Computed values

## RbAcIn2Br6 in No. 146, Zn incorporated on the In sublattice (ZnIn) (site 1 of 2), sublattice concentration 1/6
r2SCAN results
substitution energy: 1.54 eV

## H2Cd2SO6 in No. 15, Ga incorporated on the Cd sublattice (GaCd), sublattice concentration 1/8
HSE06 results
computed largest gap near E_F: 4.145 eV
computed energy gap between occupied and unoccupied states: 0.000 eV

## ordered Hf0.5Ti0.5GeO4 in No. 47, N incorporated on the O sublattice (NO) (next to 2 Ge and 1 Ti), sublattice concentration 1/32
r²SCAN+D3(BJ) results
net spin magnetic moment per cell: 1 μ_B
maximum atom-resolved spin moment: 0.745 μ_B

## LiMnSb in No. 129, neutral antisite Mn on the Sb sublattice (MnSb), periodic cell with 24 atoms
HSE06 results
remark: doubtful: the moment doesn't fit the electron count, so bands are partly filled on this k-mesh
computed energy gap between occupied and unoccupied states: 0.000 eV
net spin magnetic moment per cell: 4.5 μ_B
maximum atom-resolved spin moment: 4.391 μ_B